Calculated properties

DFT (PBEsol) predicts that the (11-20) surface of La5As4Bi in R-3m (8.7 Å film) has a WF of 3.34 eV.
DFT (r2SCAN) predicts that the (0001) surface of Ti3In2 in R-3m (9.8 Å film) (remark: doubtful) has a WF of 3.33 eV.
DFT (PBEsol) predicts that the (101) surface of HfTa4Si3 in I4/mcm (4.5 Å film) has a WF of 4.17 eV.
vdW-DF-C09 gives a (001) film of Fe2Ir5Ni2 (about 11 Å thick (on the ordered crystal's own axes)) (remark: not the ground state) a WF of 4.93 eV.